Computed values

compound; case; method; remark; adsorption energy before reaction (negative if bound) [eV]; reaction energy (from the separated reactants to the product) [eV]
otherwise Cl-covered Si(001)-2×1; reaction SbCl3(g) → SbCl2* + Cl* (dissociative adsorption) at the two atoms of one dimer (bare Si and bare Si), 2.36 nm² cell; HSE06-D3(BJ)//r2SCAN+rVV10 with a ωB97M-V cluster correction; not checked against measurements; -0.54; -2.82